Crystal  Space group  Theory  Modulus of rigidity (G) [GPa]  E [GPa]
orthorhombic La₅P₄Te  Immm, orthorhombic  r²SCAN+rVV10  44  111